Computed values

Q: What does r²SCAN+D3(BJ) give for Y<sub>8</sub>SiAs<sub>4</sub>S<sub>3</sub> in R-3m?
A: The density of states within about 0.4 eV of the Fermi level is 0.221 states/eV per atom.

Q: What does DFT (PBEsol) give for substitutional Ga on the Si site (Ga<sub>Si</sub>) in V<sub>6</sub>RhSi (vanadium rhodium silicide) in Pm-3 (1 of 4 replaced)?
A: The density of states within about 0.4 eV of the Fermi level is 1.116 states/eV per atom.

Task: estimate the r²SCAN+SOC result for substitutional Na on the Zr site (Na<sub>Zr</sub>) in B33 AlZr (1 of 12 replaced).
Answer: density of states within about 0.4 eV of the Fermi level 0.683 states/eV per atom

Q: What does DFT (PBEsol) give for substitutional Ag on the Hf site (Ag<sub>Hf</sub>) in rock-salt HfN (1 of 27 replaced) (remark: doubtful)?
A: The density of states within about 0.4 eV of the Fermi level is 0.261 states/eV per atom.

Task: estimate the r²SCAN+SOC result for substitutional In on the Mg site (In<sub>Mg</sub>) (11-fold site) in BaMg<sub>6</sub>Ag<sub>4</sub> intermetallic in P-6m2 (1 of 18 replaced).
Answer: density of states within about 0.4 eV of the Fermi level 0.499 states/eV per atom

Q: What does DFT (r2SCAN) give for SnGe<sub>7</sub> (tin germanide) in C2/m?
A: The density of states within about 0.4 eV of the Fermi level is 0.034 states/eV per atom.

Q: What does hybrid DFT (HSE06) give for substitutional Au on the W site (Au<sub>W</sub>) in hexagonal WC (1 of 18 replaced)?
A: The density of states within about 0.4 eV of the Fermi level is 0.150 states/eV per atom.

Q: What does hybrid DFT (HSE06) give for CaLaRh4In2 in P-6m2?
A: The density of states within about 0.4 eV of the Fermi level is 0.384 states/eV per atom.

Q: What does hybrid DFT (HSE06) give for a neutral Te vacancy (site 1 of 3) in Sc5SiTe5 in P-1 (33-atom cell)?
A: The density of states within about 0.4 eV of the Fermi level is 0.372 states/eV per atom.

Task: estimate the BEEF-vdW result for Ti<sub>8</sub>Fe<sub>3</sub>CoIn<sub>4</sub> intermetallic in P1.
Answer: density of states within about 0.4 eV of the Fermi level 0.896 states/eV per atom

Task: estimate the DFT (PBEsol) result for fluorite-type Sn<sub>2</sub>Pt in Fm-3m.
Answer: density of states within about 0.4 eV of the Fermi level 0.364 states/eV per atom

Q: What does DFT (r2SCAN) give for Sr2NiGe in R3m?
A: The density of states within about 0.4 eV of the Fermi level is 0.820 states/eV per atom.

Task: estimate the TASK result for substitutional Cu on the Co site (Cu<sub>Co</sub>) (next to 4 Co, 4 Mn and 4 Ni) in Mn<sub>2</sub>Co<sub>3</sub>Ni<sub>3</sub> intermetallic in P4mm (dopant: Cu, 16.7%).
Answer: density of states within about 0.4 eV of the Fermi level 0.736 states/eV per atom, spin polarisation near the Fermi level -62.07 %, net spin moment of the cell 27.1 μB and largest spin moment on one atom 3.641 μB

Q: What does HSE12 give for a neutral Ni-on-Hf antisite (Ni<sub>Hf</sub>) in HfNi<sub>4</sub>Al<sub>3</sub> intermetallic in R-3m (supercell size: 32 atoms)?
A: The density of states within about 0.4 eV of the Fermi level is 0.334 states/eV per atom.

Task: estimate the HSE06+D3(BJ) result for a neutral Se-on-Te antisite (Se<sub>Te</sub>) (site 1 of 2) in Pt<sub>3</sub>SSe<sub>3</sub>Te<sub>2</sub> in Cm (supercell size: 27 atoms).
Answer: density of states within about 0.4 eV of the Fermi level 0.138 states/eV per atom

Task: estimate the HISS result for substitutional Y on the W site (Y<sub>W</sub>) in W<sub>2</sub>B (tungsten boride) in I4/mcm (1 of 16 replaced).
Answer: density of states within about 0.4 eV of the Fermi level 0.354 states/eV per atom